formula & symmetry & functional & phonon-limited mean free path of electrons at 300 K [nm] & phonon-limited resistivity at 300 K [μΩ cm] \\
\hline
Co1 Pd5 & Cmmm, #65 & phonons alone in PBEsol, with the spins held in order, at 300 K & 35.8 & 5.00 \\
Fe4Ni5 & I4/mmm & phonons alone in PBEsol, with the spins held in order, at 300 K & 56.4 & 2.67 \\